Simulation summary

* complexation reaction [Sn(OH)<sub>4</sub>(H<sub>2</sub>O)<sub>2</sub>] + H<sub>2</sub>O<sub>2</sub> ⇌ [Sn(HO<sub>2</sub>)(OH)<sub>3</sub>(H<sub>2</sub>O)<sub>2</sub>] + H<sub>2</sub>O in aqueous medium, ligand, in any protonation state: peroxide: LC-ωPBE-D3(BJ)/SMD//B3LYP-D4 with no outer waters (remark: not checked against measurements, and ωB97M-V/SMD's mean absolute error on binding constants is 8.1 log units) log10 of the equilibrium constant at 25 °C -1.5
* aqueous equilibrium [SiO2(OH)2]²⁻ + C2H5NO2 + H2O ⇌ [Si(C2H4NO2)(OH)5]²⁻, ligand, in any protonation state: glycinate: PBE0-D3(BJ)/SMD//B3LYP-D4 with no outer waters (remark: not checked against measurements, and ωB97M-V/SMD's mean absolute error on binding constants is 8.1 log units) log10 of the equilibrium constant at 25 °C -1.7
* complexation reaction [Sb(OH)<sub>3</sub>] + C<sub>6</sub>H<sub>6</sub>O<sub>2</sub> ⇌ [Sb(C<sub>6</sub>H<sub>4</sub>O<sub>2</sub>)(OH)(H<sub>2</sub>O)] + H<sub>2</sub>O in aqueous medium, ligand, in any protonation state: catecholate: ωB97M-V/SMD//B3LYP-D4 with 12 explicit outer waters (remark: not checked against measurements, and ωB97M-V/SMD's mean absolute error on binding constants is 1.8 log units) log10 of the equilibrium constant at 25 °C 2.8, standard Gibbs energy of reaction at 25 °C -15.9 kJ/mol
* the aqueous equilibrium [SbF(OH)5]⁻ + HF ⇌ [SbF2(OH)4]⁻ + H2O: ωB97M-V/SMD//B3LYP-D4 with no outer waters (remark: not checked against measurements, and ωB97M-V/SMD's mean absolute error on binding constants is 8.1 log units) log10 of the equilibrium constant at 25 °C 7.6, standard Gibbs energy of reaction at 25 °C -43.6 kJ/mol
* aqueous conversion of TaO(OH)<sub>3</sub>(H<sub>2</sub>O)<sub>2</sub>, HSO<sub>4</sub>⁻ and H⁺ into Ta(SO<sub>4</sub>)(OH)<sub>3</sub>(H<sub>2</sub>O)<sub>2</sub> plus H<sub>2</sub>O, ligand, in any protonation state: sulfate: ωB97M-V/SMD//B3LYP-D4 with 12 explicit outer waters (remark: not checked against measurements, and ωB97M-V/SMD's mean absolute error on binding constants is 1.8 log units) log10 of the equilibrium constant at 25 °C 3.9, standard Gibbs energy of reaction at 25 °C -22.4 kJ/mol
* the aqueous equilibrium [Sn(OH)4(H2O)2] + C2H4O2 ⇌ [Sn(C2H3O2)(OH)3(H2O)2] + H2O, ligand, in any protonation state: acetate: ωB97M-V/SMD//B3LYP-D4 with 12 explicit outer waters (remark: not checked against measurements, and ωB97M-V/SMD's mean absolute error on binding constants is 1.8 log units) log10 of the equilibrium constant at 25 °C 4.0, standard Gibbs energy of reaction at 25 °C -22.8 kJ/mol
* complexation reaction [NbO(O<sub>2</sub>)(OH)(H<sub>2</sub>O)<sub>3</sub>] + H<sub>2</sub>O<sub>2</sub> ⇌ [Nb(O<sub>2</sub>)<sub>2</sub>(OH)(H<sub>2</sub>O)<sub>3</sub>] + H<sub>2</sub>O in aqueous medium, ligand, in any protonation state: peroxide: LC-ωPBE-D3(BJ)/SMD//B3LYP-D4 with no outer waters (remark: not checked against measurements, and ωB97M-V/SMD's mean absolute error on binding constants is 8.1 log units) log10 of the equilibrium constant at 25 °C 2.4
* aqueous ligand substitution [TeO(OH)<sub>5</sub>]⁻ + C<sub>2</sub>H<sub>5</sub>NO<sub>2</sub> → [TeO(C<sub>2</sub>H<sub>4</sub>NO<sub>2</sub>)(OH)<sub>4</sub>]⁻ + H<sub>2</sub>O, ligand, in any protonation state: glycinate: LC-ωPBE-D3(BJ)/SMD//B3LYP-D4 with no outer waters (remark: not checked against measurements, and ωB97M-V/SMD's mean absolute error on binding constants is 8.1 log units) log10 of the equilibrium constant at 25 °C -3.0